DFT results

r2SCAN meta-GGA predicts that Hf8ON2(111) (space group C2/m) has a specific surface energy of 2.19 J/m2.
r2SCAN meta-GGA gives the (211) surface of Fe13Pt3 (space group Pm-3m) a specific surface energy of 2.44 J/m2.